Compound & Symmetry & System & Method & Remark & Result & experimental value \\
\hline
monoclinic Zn$_4$CaO$_5$ & C2/m, no. 12 & - & SCAN+rVV10 & - & calculated E$_g$ 1.9 eV & - \\
cubic SnHf$_3$O$_8$ & P$\bar{4}$3m, no. 215 & - & DFT-HSE06 & - & calculated E$_g$ 5.8 eV & - \\
orthorhombic ordered In$_{0.2}$Ga$_{0.4}$Al$_{0.4}$As & Imm2, no. 44 & - & DFT-PBEsol & - & electron effective mass 0.05 m0 & - \\
tetragonal AlGa$_2$ZnBa & I$\bar{4}$m2, no. 119 & ε_[001] = -1%, uniaxial & DFT-HSE06 & - & lowest q = 0 optical phonon frequency ν$_{opt}$ (minus sign if imaginary) 77.14 cm⁻¹ & - \\
monoclinic ordered Sc$_{0.25}$Ga$_{0.5}$Al$_{0.25}$N & P2/m, no. 10 & - & DFT-PBEsol & - & Voigt–Reuss–Hill shear modulus 136.6 GPa; E$_{Hill}$ 342.4 GPa; ν$_H$ 0.253; longitudinal wave velocity of the polycrystalline aggregate 8.461 km/s; isotropic aggregate V$_S$ 4.865 km/s & - \\
tetragonal PbSnHf$_4$As$_6$ & I$\bar{4}$2m, no. 121 & biaxially strained by +1.6% in the (100) plane & DFT-PBEsol & - & average in-plane stress (tensile positive) 3.957 GPa & - \\
RbLiWO4 & I-4 & - & DFT-PBEsol & - & lowest q = 0 optical phonon frequency ν$_{opt}$ (minus sign if imaginary) 67.84 cm⁻¹; average ε$_∞$ 2.577; static refractive index n(0) averaged over directions 1.605; refractive index difference n$_e$ − n$_o$ 0.006 & - \\
hexagonal Mo$_2$P$_3$ & P$\bar{6}$m2, no. 187 & biaxially strained by +2.25% in the (0001) plane & DFT-r2SCAN & - & lattice parameter a 3.386 Å; lattice constant c 8.104 Å; density 5.879 g/cm^3; nearest-neighbor distance averaged over all atoms 2.336 Å; minimum first-shell distance around Mo 2.420 Å; longest Mo–X distance (X = first-shell neighbor) 2.486 Å & - \\
anatase-type zirconia & - & biaxially strained by +2.4% in the (110) plane & DFT-r2SCAN & - & E$_{strain}$ 8.777 meV atom⁻¹; average in-plane stress (tensile positive) 4.185 GPa & - \\
KHIBr & P63mc & - & rMGGAC & - & electron effective mass 0.49 m0 & - \\
SrCaPtAu & F-43m & - & PET-MAD-S 1.6 (machine-learned potential) & - & volume 24 Å³/atom & - \\
trigonal Ga$_2$NiRh$_3$ & P$\bar{3}$m1, no. 164 & +2.25% shear, axes [0001] and [11$\bar{2}$0] & DFT-HSE06 & - & calculated E$_g$ 0.0 eV & - \\
W2NbC2Si & Amm2 & - & DFT-r2SCAN & - & density 11.29 g/cm^3; nearest-neighbor distance averaged over all atoms 2.273 Å; lattice parameter a 2.846 Å; lattice parameter b 2.905 Å; lattice constant c 18.23 Å; average distance from the Nb site to its 2 nearest neighbors 2.226 Å & - \\
Mg3RhGa2 & Immm & +2% uniaxial strain along [100] & r²SCAN+SOC & - & electronic density of states near the Fermi level (within about 0.2 eV) 0.426 states/eV per atom; E$_{strain}$ 0.076 meV atom⁻¹; uniaxial stress (tension positive) 0.173 GPa & - \\
tetragonal Be$_2$RaAs$_2$ & I4/mmm, no. 139 & - & DFT-HSE06 & - & volume 20 Å³/atom & - \\
NbPdZn2 & P4/mmm & - & rVV10 & doubtful: it relaxed to a cell whose proportions differ from the given one's by over 8% & ΔE$_f$ -0.3 eV per atom & - \\
tetragonal MgRb$_2$SiTe$_4$ & I$\bar{4}$2m, no. 121 & - & TASK & - & electron effective mass 0.54 m0 & - \\
orthorhombic ordered Mg$_{0.25}$Cd$_{0.75}$Se$_{0.25}$Te$_{0.75}$ & Pmm2, no. 25 & - & vdW-DF-cx & - & calculated E$_g$ 0.8 eV & - \\
Ge3S3Se2Te & P3m1 & - & DFT (LDA) & - & calculated E$_g$ 0.0 eV & - \\
WC-type ZrS & P-6m2 & -1% biaxial strain in the (10-10) plane & DFT-r2SCAN & - & calculated E$_g$ 0.0 eV & unstrained ZrS (NaCl type, Fm-3m): band gap 0 eV (a metal, no gap) \\
trigonal Hg$_3$Cd$_3$Se$_5$Te & P3m1, no. 156 & biaxially strained by -0.5% in the (10$\bar{1}$0) plane & DFT-PBEsol & - & lowest q = 0 optical phonon frequency ν$_{opt}$ (minus sign if imaginary) 15.30 cm⁻¹ & - \\
cubic SnZr$_3$ & Pm$\bar{3}$m, no. 221 & - & MS2 & - & electronic density of states near the Fermi level (within about 0.2 eV) 1.207 states/eV per atom; mean Fermi speed 3.049 10⁵ m/s & - \\
hcp magnesium & P6$_3$/mmc, no. 194 & - & r²SCAN+D3(BJ) & - & ab-plane ρ × λ 10.78 10⁻¹⁶ Ω m²; out-of-plane (c-axis) ρλ product 9.964 10⁻¹⁶ Ω m² & - \\
hexagonal Pt$_6$ZrSi$_4$ & P$\bar{6}$m2, no. 187 & - & BEEF-vdW & - & volume 16 Å³/atom & - \\
Sc4PTe4 & C2/m & - & DFT-PBEsol & without LO-TO splitting & highest Γ-point phonon frequency 301 cm⁻¹ & - \\
tetragonal ordered Rb$_{0.5}$Na$_{0.5}$LiS & P4mm, no. 99 & - & PET-OMat-S (machine-learned potential) & - & compression modulus 23 GPa & - \\
cubic zinc sulfide & - & (110) in-plane biaxial strain of +2%, no out-of-plane cell relaxation & evGW0@r²SCAN & - & calculated E$_g$ 3.5 eV & unstrained ZnS (β, zincblende, F-43m): band gap 3.84 eV \\
rhombohedral InHf$_2$O & R3m, no. 160 & - & DFT-PBEsol & without LO-TO splitting & highest Γ-point phonon frequency 442 cm⁻¹ & - \\
cubic CuMoNbTi & F$\bar{4}$3m, no. 216 & biaxially strained by +1% in the (001) plane & DFT-PBEsol & - & lowest q = 0 optical phonon frequency ν$_{opt}$ (minus sign if imaginary) 168.1 cm⁻¹ & - \\
rhombohedral CdCa$_2$SeO$_6$ & R$\bar{3}$, no. 148 & - & DFT-HSE06 & - & elastic Debye temperature θ$_D$ 441.9 K & - \\
monoclinic La$_4$Te$_2$Se$_2$HF$_3$ & Cm, no. 8 & - & DFT-HSE06 & - & mean H–neighbor distance (3 nearest neighbors) 2.431 Å; mean F–neighbor distance (3 nearest neighbors) 2.442 Å & - \\
tetragonal Mo$_3$V$_3$N$_4$ & P4mm, no. 99 & - & PET-OMat-S (machine-learned potential) & - & elastic stiffness constant C$_{44}$ 79.15 GPa; ν$_H$ 0.313; longitudinal wave velocity of the polycrystalline aggregate 7.456 km/s; isotropic aggregate V$_S$ 3.888 km/s; elastic Debye temperature θ$_D$ 591.3 K & - \\